{"formula": "uncovered (110) face of tantalum", "case": "surface Ta atom (bonded to 10 Ta, and to Cl of the adsorbate; 0.1 Å above the adsorbate-free surface's top heavy atom; one of 6 alike) beside reacted Cl2 (split into 2 × Cl (on Ta)), surface coverage 0.81 nm⁻²", "xc": "RPBE ΔSCF on r2SCAN+rVV10 geometries", "remark": "other products may be lower", "Ta 4f7/2 binding energy (referenced to the Fermi level, calibrated to one measured line) [eV]": 22.03, "ΔE_B(Ta 4f7/2) relative to the substrate line [eV]": 0.46}
{"formula": "bare θ-TaN(0001), ending in Ta", "case": "surface Ta atom (bonded to H and 3 N, and to S of the adsorbate; level with the adsorbate-free surface's top heavy atom) beside reacted EtSH (split into C2H5 (on Ta), S (on Ta) and H (on Ta)), surface coverage 1.12 nm⁻²", "xc": "RPBE ΔSCF on r2SCAN+rVV10 geometries", "remark": "its lab check passed, but had no case like this; the surface is metastable, as it has a lower form; its calibration, in a metal, may not carry over; other products may be lower", "Ta 4f7/2 binding energy (referenced to the Fermi level, calibrated to one measured line) [eV]": 22.82}